{"formula": "clean (001)-oriented slab of monoclinic WO3", "case": "etch step *OH + *OH → *O + H2O(g) (H2O forming from OH and a neighbouring OH; once the site has reacted with 2 HF), 1.08 nm² cell", "xc": "rev-vdW-DF2//r2SCAN+rVV10", "remark": "not checked against measurements; a better way to the gas may need less; the initial surface may have a lower form", "effective activation energy Ea,eff (largest uphill climb from any state to a later one, desorption included) [eV]": 2.05}
{"formula": "a-ZrF4", "case": "ligand transfer F* + Hhfac → hfac* + HF, which hands hfac to a top Zr atom (originally bonded to 6 F), 1.39 nm² cell", "xc": "rev-vdW-DF2//r2SCAN+rVV10", "remark": "r2SCAN+rVV10 missed its lab check on barriers; one site of one small amorphous model; other bonds change too; the saddle may be that of another motion", "effective activation energy Ea,eff (largest uphill climb from any state to a later one, desorption included) [eV]": 1.10}
{"formula": "Ni(111) with 1.2×10¹⁴ Br/cm² on its terrace", "case": "etch step *Ni + *Br → NiBr(g) (the Ni is an adatom, and takes Br from the terrace), 0.83 nm² cell", "xc": "RPBE//r2SCAN+rVV10", "remark": "not checked against measurements; the open-shell product is less sure", "effective activation energy Ea,eff (largest uphill climb from any state to a later one, desorption included) [eV]": 2.57}
{"formula": "outward diffusion of F at the Al-terminated NiAl(100) surface", "case": "1.5 F atoms/nm², from its most stable site 2.15 to 4.3 Å deep to that up to 2.15 Å deep", "xc": "rev-vdW-DF2", "remark": "not checked against measurements", "energy barrier for the entire pathway, neglecting zero-point vibrational energy [eV]": 0.11, "ZPE-corrected barrier minus uncorrected barrier [eV]": -0.02, "pre-exp. factor (300 °C) [s⁻¹]": 5.6e+12}
{"formula": "LiF(100)", "case": "ligand transfer F* + Zn(C2H5)2 → C2H5* + ZnF(C2H5), which hands C2H5 to a top Li atom (originally bonded to 5 F), 1.18 nm² cell", "xc": "r2SCAN+rVV10", "remark": "this method missed its lab check on barriers; a higher saddle may lie on the way; no saddle was found", "effective activation energy Ea,eff (largest uphill climb from any state to a later one, desorption included) [eV]": 3.05}
{"formula": "ZnF2(110)", "case": "ligand transfer F* + GeCl4 → Cl* + GeFCl3, which hands Cl to a top Zn atom (originally bonded to 5 F), 1.65 nm² cell", "xc": "HSE06-D3(BJ)//r2SCAN+rVV10", "remark": "r2SCAN+rVV10 missed its lab check on barriers; a more strongly bound state lies off this path", "effective activation energy Ea,eff (largest uphill climb from any state to a later one, desorption included) [eV]": 0.77}
{"formula": "hydroxylated monoclinic-phase HfO2 (-111), OH site density 2.3 per nm² terminal plus 2.3 per nm² bridging", "case": "reaction O-H* + Cu(hfac)(vtms) → O-Cu(vtms)* + Hhfac (first ligand exchange; vtms = vinyltrimethylsilane), 1.31 nm² cell", "xc": "ωB97M-V//r2SCAN+rVV10", "remark": "r2SCAN+rVV10 missed its lab check on barriers; a higher saddle may lie on the way; a lower path may exist; other bonds change too; the path ends above the lowest product, and the step's own rise may be far lower", "maximum uphill energy along the full pathway through desorption, from any state to any later one [eV]": 2.88}
{"formula": "a-GaF3", "case": "ligand transfer F* + SiHCl(CH3)2 → Cl* + SiHF(CH3)2, which hands Cl to a top Ga atom (originally bonded to 5 F), 1.39 nm² cell", "xc": "RPBE//r2SCAN+rVV10", "remark": "r2SCAN+rVV10 missed its lab check on barriers; a more strongly bound state lies off this path; one site of one small amorphous model", "effective activation energy Ea,eff (largest uphill climb from any state to a later one, desorption included) [eV]": 0.50}
{"formula": "fluorinated β-Ga2O3(010) with 11.6×10¹⁴ F/cm²", "case": "ligand transfer F* + TiCl4 → Cl* + TiFCl3, which hands Cl to a top Ga atom (originally bonded to 3 F and 2 O), 1.37 nm² cell", "xc": "ωB97M-V//r2SCAN+rVV10", "remark": "r2SCAN+rVV10 missed its lab check on barriers; a higher saddle may lie on the way; a lower path may exist; a more strongly bound state lies off this path; the saddle may be that of another motion; the surface is metastable, as it has a lower form", "effective activation energy Ea,eff (largest uphill climb from any state to a later one, desorption included) [eV]": 1.27}
{"formula": "inward diffusion of S at the stepped Ru(10-15) surface", "case": "1.0 S atoms/nm², from its most stable site on the surface to that up to 2.15 Å deep", "xc": "rev-vdW-DF2", "remark": "not checked against measurements; the saddle leads to a state with a displaced host atom", "energy barrier for the entire pathway, neglecting zero-point vibrational energy [eV]": 4.78, "ZPE-corrected barrier minus uncorrected barrier [eV]": 0.01, "pre-exp. factor (300 °C) [s⁻¹]": 2e+12}
{"formula": "amorphous SiO2 with 4.1 F/nm²", "case": "ligand transfer F* + Ga(NMe2)3 → NMe2* + GaF(NMe2)2, which hands NMe2 to a top Si atom (originally bonded to 3 O and 1 F), 1.45 nm² cell", "xc": "rev-vdW-DF2//r2SCAN+rVV10", "remark": "r2SCAN+rVV10 missed its lab check on barriers; a lower path may exist; one patch of a glass that a learned potential made; other bonds change too; the saddle may be that of another motion; the surface is metastable, as it has a lower form", "effective activation energy Ea,eff (largest uphill climb from any state to a later one, desorption included) [eV]": 0.96}
{"formula": "outward diffusion of oxygen at the ferromagnetic Co(0001) surface", "case": "the most weakly bound atom of an adsorbed layer of 4.2 O atoms/nm² (2 per cell), with the others left on the surface, from its most stable site 2.15 to 4.3 Å deep to that up to 2.15 Å deep", "xc": "r2SCAN+rVV10 on rescaled rev-vdW-DF2 geometries", "remark": "not checked against measurements; a lower route may have been missed", "energy barrier for the entire pathway, neglecting zero-point vibrational energy [eV]": 1.50}
{"formula": "α-AlF3(01-12) decorated with a single added AlF3 unit", "case": "ligand transfer F* + Al(CH3)3 → CH3* + AlF(CH3)2, which hands CH3 to the added Al atom (originally bonded to 5 F; already with 2 CH3 in place of as many F), 1.92 nm² cell", "xc": "HSE06-D3(BJ)//r2SCAN+rVV10", "remark": "r2SCAN+rVV10 missed its lab check on barriers; a lower path may exist; other bonds change too; the product has a lower form; the saddle may be that of another motion", "effective activation energy Ea,eff (largest uphill climb from any state to a later one, desorption included) [eV]": 3.24}
{"formula": "diffusion of subsurface N toward the Sc-terminated ScSi(010) surface", "case": "axes c < a < b, the most weakly bound atom of an adsorbed layer of 10.3 N atoms/nm² (6 per cell), with the others left on the surface, from its most stable site 2.15 to 4.3 Å deep to that up to 2.15 Å deep", "xc": "rev-vdW-DF2", "remark": "not checked against measurements; a host atom moved far off its site", "energy barrier for the entire pathway, neglecting zero-point vibrational energy [eV]": 1.23, "ZPE-corrected barrier minus uncorrected barrier [eV]": -0.02, "pre-exp. factor (300 °C) [s⁻¹]": 4.8e+12}
{"formula": "Si(100)-2×1 with the dangling bond of every dimer atom saturated by one H", "case": "etch step (*Si)2(*SiH)Si• + XeF2(g) → (*Si)2(*SiH)SiF + XeF(g) (the dangling bond taking F from XeF2), 1.18 nm² cell", "xc": "HSE06-D3(BJ)//r2SCAN+rVV10 with a ωB97M-V cluster correction", "remark": "r2SCAN+rVV10 missed its lab check on barriers; no saddle was found; other bonds change too; semilocal DFT tends to lower or remove radicals' barriers", "largest forward energy span between any two states of the reaction profile, including desorption [eV]": 3.22}
{"formula": "out-diffusion of F at Si-terminated C49-TiSi2(021)", "case": "axes a < c < b, 1.2 F atoms/nm², from its most stable site 2.37 to 4.73 Å deep to that up to 2.37 Å deep", "xc": "RPBE on rescaled rev-vdW-DF2 geometries", "remark": "not checked against measurements; the real surface would probably be partly covered by its own adatoms; metastable, as a structure with a displaced host atom lies lower; a lower route may have been missed", "energy barrier for the entire pathway, neglecting zero-point vibrational energy [eV]": 0.00}
{"formula": "InF3(01-12)", "case": "ligand transfer F* + TiCl4 → Cl* + TiFCl3, which hands Cl to a top In atom (originally bonded to 6 F; already with 2 Cl in place of as many F), 1.17 nm² cell", "xc": "HSE06-D3(BJ)//r2SCAN+rVV10", "remark": "r2SCAN+rVV10 missed its lab check on barriers; a higher saddle may lie on the way; a lower path may exist; no saddle was found; the ligand ends on another atom", "effective activation energy Ea,eff (largest uphill climb from any state to a later one, desorption included) [eV]": 1.54}
{"formula": "β-Si3N4(0001) functionalized with 6.0 NH2 and 6.0 NH per square nanometer", "case": "reaction N-H* + Al(NMe2)3 → N-Al(NMe2)2* + HNMe2 (first ligand exchange), 1.50 nm² cell", "xc": "rev-vdW-DF2//r2SCAN+rVV10", "remark": "r2SCAN+rVV10 missed its lab check on barriers; the path ends above the lowest product, and the step's own rise may be far lower", "maximum rise in energy from any state to a later one on the full reaction and desorption profile [eV]": 1.44}
{"formula": "(100) ScF3 at the fivefold site", "case": "ligand transfer F* + SiHCl(CH3)2 → Cl* + SiHF(CH3)2, which hands Cl to a top Sc atom (originally bonded to 5 F), 1.62 nm² cell", "xc": "HSE06-D3(BJ)//r2SCAN+rVV10", "remark": "r2SCAN+rVV10 missed its lab check on barriers; a lower path may exist; a more strongly bound state lies off this path", "effective activation energy Ea,eff (largest uphill climb from any state to a later one, desorption included) [eV]": 0.77}
{"formula": "otherwise hydrogen-terminated diamond(110)", "case": "reaction H(g) + Cl* → HCl(g) (abstraction by a radical) at a surface C atom, a neighbouring C bears H, 1.07 nm² cell", "xc": "ωB97M-V//r2SCAN+rVV10", "remark": "r2SCAN+rVV10 missed its lab check on barriers; no saddle was found", "maximum uphill energy along the full pathway through desorption, from any state to any later one [eV]": 0.22}
{"formula": "diffusion of subsurface P toward the Si-terminated IrSi(011) surface", "case": "axes b < a < c, 1.3 P atoms/nm², from its most stable site up to 2.15 Å deep to that on the surface", "xc": "RPBE on rescaled rev-vdW-DF2 geometries", "remark": "not checked against measurements; a host atom moved far off its site; metastable, as a structure with a displaced host atom lies over 1 eV lower; a lower route may have been missed; the saddle leads to a state with a displaced host atom", "energy barrier for the entire pathway, neglecting zero-point vibrational energy [eV]": 0.15}
{"formula": "clean InAs(110)", "case": "etch step (*As)2(*AsF)InF → the surface without it + InF(g) (InF leaving; once the site has reacted with 1 F2), 1.57 nm² cell", "xc": "HSE06-D3(BJ)//r2SCAN+rVV10", "remark": "not checked against measurements; a higher saddle may lie on the way; a spin crossing wasn't calculated; it's only for a move to another site; the saddle may be that of another motion", "effective activation energy Ea,eff (largest uphill climb from any state to a later one, desorption included) [eV]": 2.60}
{"formula": "outward diffusion of H at the Si/Ti-terminated TiSi(210) surface", "case": "axes b < c < a, 1.0 H atoms/nm², from its most stable site up to 2.15 Å deep to that on the surface", "xc": "BEEF-vdW on rescaled rev-vdW-DF2 geometries", "remark": "not checked against measurements", "energy barrier for the entire pathway, neglecting zero-point vibrational energy [eV]": 0.39}
{"formula": "HfF4(100)", "case": "ligand transfer F* + Al(CH3)3 → CH3* + AlF(CH3)2, which hands CH3 to a top Hf atom (originally bonded to 6 F; already with 1 CH3 in place of as many F), 1.52 nm² cell", "xc": "ωB97M-V//r2SCAN+rVV10", "remark": "r2SCAN+rVV10 missed its lab check on barriers; a higher saddle may lie on the way; a lower path may exist; a more strongly bound state lies off this path; the product has a lower form; the saddle may be that of another motion", "effective activation energy Ea,eff (largest uphill climb from any state to a later one, desorption included) [eV]": 2.23}
{"formula": "outward diffusion of N at the W(110) surface", "case": "the most weakly bound atom of an adsorbed layer of 10.5 N atoms/nm² (6 per cell), with the others left on the surface, from its most stable site up to 2.15 Å deep to that on the surface", "xc": "rev-vdW-DF2", "remark": "not checked against measurements; the saddle leads to a state with another adatom moved", "energy barrier for the entire pathway, neglecting zero-point vibrational energy [eV]": 1.24, "ZPE-corrected barrier minus uncorrected barrier [eV]": -0.02, "pre-exp. factor (300 °C) [s⁻¹]": 7.4e+12}
{"formula": "outward diffusion of B at the Cu(110) surface", "case": "1.8 B atoms/nm², from its most stable site 2.15 to 4.3 Å deep to that up to 2.15 Å deep", "xc": "RPBE on rescaled rev-vdW-DF2 geometries", "remark": "not checked against measurements", "energy barrier for the entire pathway, neglecting zero-point vibrational energy [eV]": 0.48}
{"formula": "inward diffusion of hydrogen at the Si-terminated (10-11) face of hexagonal MoSi2", "case": "1.4 H atoms/nm², from its most stable site on the surface to that up to 2.15 Å deep", "xc": "RPBE on rescaled rev-vdW-DF2 geometries", "remark": "not checked against measurements", "energy barrier for the entire pathway, neglecting zero-point vibrational energy [eV]": 1.13}
{"formula": "fluorinated hexagonal wurtzite (P6_3mc) ZnO(10-10) with 11.9 F/nm²", "case": "ligand transfer F* + SnCl2 → Cl* + SnFCl, which hands Cl to a top Zn atom (originally bonded to 4 F and 1 O), 1.34 nm² cell", "xc": "ωB97M-V//r2SCAN+rVV10", "remark": "r2SCAN+rVV10 missed its lab check on barriers; a higher saddle may lie on the way; a lower path may exist; a more strongly bound state lies off this path; no saddle was found; the surface is metastable, as it has a lower form", "effective activation energy Ea,eff (largest uphill climb from any state to a later one, desorption included) [eV]": 1.54}
{"formula": "hydroxylated rutile SnO2(110) (4.7 terminal OH nm⁻², 4.7 bridging OH nm⁻²)", "case": "reaction O-H* + Ti(NMe2)4 → O-Ti(NMe2)3* + HNMe2 (first ligand exchange), 1.29 nm² cell", "xc": "RPBE//r2SCAN+rVV10", "remark": "r2SCAN+rVV10 missed its lab check on barriers; no saddle was found; sensitive to the slab's thickness; the barrier from the intact adsorbed state is unknown; the path ends above the lowest product, and the step's own rise may be far lower", "maximum uphill energy along the full pathway through desorption, from any state to any later one [eV]": 0.53}
{"formula": "β-PbF2(111)", "case": "ligand transfer F* + HCl → Cl* + HF, which hands Cl to a top Pb atom (originally bonded to 7 F), 1.35 nm² cell", "xc": "RPBE//r2SCAN+rVV10", "remark": "r2SCAN+rVV10 missed its lab check on barriers; a higher saddle may lie on the way; no saddle was found; other bonds change too", "effective activation energy Ea,eff (largest uphill climb from any state to a later one, desorption included) [eV]": 0.83}
{"formula": "inward diffusion of O at the Co/Si-terminated CoSi(100) surface", "case": "the most weakly bound atom of an adsorbed layer of 10.3 O atoms/nm² (8 per cell), with the others left on the surface, from its most stable site on the surface to that up to 2.15 Å deep", "xc": "RPBE on rescaled rev-vdW-DF2 geometries", "remark": "not checked against measurements; metastable, as a structure with a displaced host atom lies lower; the highest saddle may be that of a move along the surface; the saddle leads to a state with another adatom moved", "energy barrier for the entire pathway, neglecting zero-point vibrational energy [eV]": 1.46}
{"formula": "outdiffusion of atomic fluorine at the silicon/titanium-terminated Ti5Si3(0001) surface", "case": "2.1 F atoms/nm², from its most stable site 2.15 to 4.3 Å deep to that up to 2.15 Å deep", "xc": "rev-vdW-DF2", "remark": "not checked against measurements", "energy barrier for the entire pathway, neglecting zero-point vibrational energy [eV]": 1.94, "ZPE-corrected barrier minus uncorrected barrier [eV]": 0, "pre-exp. factor (300 °C) [s⁻¹]": 3.1e+12}